r²SCAN+rVV10 with HSE06 band edges predicts that 413 MAX phase AlTi₄N₃(0001) on top of monoclinic HfZrO₄(102) [ferroelectric hafnia (210)] (remark: this method failed a lab check: a barrier's change between two metals on one substrate) has a barrier height ΦBn of 1.14 eV and a barrier height ΦBp of 4.58 eV. r²SCAN+rVV10 gives MAX-phase Ti₂GaN(0001)/orthorhombic OsAs₂(001), fit 2 (remark: this method failed a lab check: work of separation) a work of separation of 4.76 J/m^2. r²SCAN+rVV10 with HSE06 band edges gives the Al(111)/Mg-terminated KMgF₃(001) interface a barrier height ΦBn of 3.64 eV. DFT (r2SCAN) predicts that a Bi₃Au/a-HfO₂ stack (remark: a learned potential made the glass; this method failed a lab check: effective work function on HfO₂) has an effective work function of 4.35 eV. DFT (r2SCAN) gives triclinic Zr₇N₈ (space group P1̄, no. 2) a volume of 12.7 A^3/atom. r²SCAN with HSE06 band edges gives K on AlGaSb2(001) (remark: this method failed a lab check: a barrier's change between two contacts on one III–V crystal; this method failed a lab check: a barrier's change between two nitrides or other such compounds on Si or Ge) a barrier height ΦBn of 0.154 eV and a barrier height ΦBp of 0.694 eV. a dielectric-dependent hybrid + SOC predicts that the La₀.₅Y₀.₅Al₀.₅In₀.₅O₃–SrZrₓTi₁₋ₓO₃ (x = 0.25) heterointerface (substrate: NdGaO₃(001)) has a valence band lineup (La₀.₅Y₀.₅Al₀.₅In₀.₅O₃ measured from SrZr₀.₂₅Ti₀.₇₅O₃) of 0.0363 eV, a calculated band gap of La₀.₅Y₀.₅Al₀.₅In₀.₅O₃ of 6.42 eV and a calculated band gap of SrZr₀.₂₅Ti₀.₇₅O₃ of 3.82 eV. r²SCAN+rVV10 with HSE06 band edges predicts that F-43m BeS(110) on Pa-3 PtP2(110) has a valence band lineup (BeS measured from PtP₂) of -1.30 eV and a conduction band lineup (BeS measured from PtP₂) of 1.02 eV. r²SCAN+rVV10 predicts that cubic Ir₃Ge₇(110)/trigonal Te(101̄0) (remark: this method failed a lab check: work of separation) has a work of separation of 1.27 J/m^2. r²SCAN+rVV10 predicts that bcc Nb(110)/zircon-type HfSiO₄(110) has a shortest interatomic distance across the interface of 2.29 Å and a dipole potential step across the interface of 0.518 eV. r²SCAN+rVV10 with HSE06 band edges predicts that orthorhombic InSbS₃(001)/monoclinic Nb₂O₅(100) has a valence band lineup (InSbS₃ measured from Nb₂O₅) of 1.91 eV and a conduction band lineup (InSbS₃ measured from Nb₂O₅) of -0.0427 eV. r²SCAN+rVV10 with HSE06 band edges gives GeSe on SnS2 (remark: unreliable, as it has next to no gap; this method failed a lab check: barrier for holes) a valence band lineup (SnS₂ measured from GeSe) of -1.94 eV. r²SCAN with HSE06 band edges predicts that a PbPd/a-Al₂O₃ stack (remark: a learned potential made the glass; doubtful) has a barrier height ΦBp of 4.24 eV. r²SCAN+rVV10 gives Fm-3m Ag(111) on Fm-3m Pt(111), fit 2 a work of separation of 3.40 J/m^2, a shortest interatomic distance across the interface of 2.84 Å and a work function difference (Ag minus Pt) of -1.17 eV. r²SCAN+rVV10 predicts that the TiN(001)/InTaO₄(010) interface has an interfacial spacing d of 1.97 Å. r²SCAN+rVV10 with HSE06 band edges gives Ccce AuSn4(010) on I4/mmm Ba2SnO4(001) (remark: this method failed a lab check: a barrier's change between two metals on one substrate) a barrier height ΦBn of 1.44 eV and a barrier height ΦBp of 2.98 eV. r²SCAN+rVV10 gives cubic LaMg(110)/bcc Ta(110) a work of separation of 2.63 J/m^2, a shortest interatomic distance across the interface of 2.89 Å and a work function difference (LaMg minus Ta) of -1.58 eV. r²SCAN+rVV10 predicts that rhombohedral ZnSnF₆(011̄2)/trigonal Si₃N₄(101̄0) has a work of separation of 2.25 J/m^2, a shortest interatomic distance across the interface of 1.57 Å and a dipole potential step across the interface of 1.09 eV. r²SCAN+rVV10 gives I41/amd TaBO4(100) on P63/mmc MoS2(0001) a work of separation of 0.444 J/m^2, a shortest interatomic distance across the interface of 2.84 Å and a dipole potential step across the interface of 0.249 eV. r²SCAN+rVV10 gives P6/mmm TaB2(10-11) on F-43m ZnTe(110) (remark: this method failed a lab check: work of separation) a work of separation of 0.920 J/m^2. r²SCAN+rVV10 gives Fm-3m Pt(110) on Pnma NdRhO3(100) a shortest interatomic distance across the interface of 1.97 Å and a dipole potential step across the interface of 0.921 eV. r²SCAN+rVV10 with HSE06 band edges gives Fm-3m CsH(100) on I-42d CuGaS2(110) a valence band lineup (CsH measured from CuGaS₂) of 0.964 eV and a conduction band lineup (CsH measured from CuGaS₂) of 2.00 eV. DFT (r2SCAN) gives a solid solution of lithium in copper a stacking-fault energy slope of -1.20 mJ/m² per at.%, a γSF of the pure metal of 51.1 mJ/m² and a ΔV per solute atom of 0.374 Å^3. r²SCAN+rVV10 with HSE06 band edges gives 2H-AgAlO₂(101̄0)/rock-salt MgO(100) a valence band lineup (AgAlO₂ measured from MgO) of -0.308 eV and a conduction band lineup (AgAlO₂ measured from MgO) of -4.12 eV. r²SCAN+rVV10 with HSE06 band edges gives Fm-3m Au(111) on P63mc MgTe(10-10) (remark: this method failed a lab check: a barrier's change between two metals on one substrate) a barrier height ΦBn of 1.72 eV and a barrier height ΦBp of 1.39 eV. r²SCAN+rVV10 gives hexagonal Ti₂AlC(0001)/tetragonal NbTe₄(111) a work of separation of 3.12 J/m^2, a shortest interatomic distance across the interface of 2.66 Å and a work function difference (Ti₂AlC minus NbTe₄) of 0.240 eV. r²SCAN+rVV10 with HSE06 band edges predicts that I4/mmm MoSi2(101) on I4/mmm Bi2O2Te(101) (remark: this method failed a lab check: a barrier's change between two metals on one substrate) has a barrier height ΦBp of 0.916 eV. r²SCAN+rVV10 predicts that hexagonal Ti(0001)/cubic InP(110) has a shortest interatomic distance across the interface of 2.36 Å and a dipole potential step across the interface of 0.237 eV. r²SCAN+rVV10 with HSE06 band edges gives hexagonal MoTe₂(0001)/hexagonal GaN(101̄0) a valence band lineup (MoTe₂ measured from GaN) of 1.08 eV and a conduction band lineup (MoTe₂ measured from GaN) of -0.912 eV. r²SCAN+rVV10 gives hexagonal Tb(0001)/hexagonal ZnO(101̄0) a shortest interatomic distance across the interface of 2.32 Å and a dipole potential step across the interface of -0.706 eV. r²SCAN+rVV10 with HSE06 band edges gives monoclinic As₂Te₃(001)/cubic SrTiO₃(100), fit 2 a valence band lineup (As₂Te₃ measured from SrTiO₃) of 2.62 eV and a conduction band lineup (As₂Te₃ measured from SrTiO₃) of -0.0519 eV. r²SCAN+rVV10 with HSE06 band edges gives cubic CdS(110)/orthorhombic SrHfO₃(001) a valence band lineup (CdS measured from SrHfO₃) of 1.28 eV and a conduction band lineup (CdS measured from SrHfO₃) of -2.35 eV.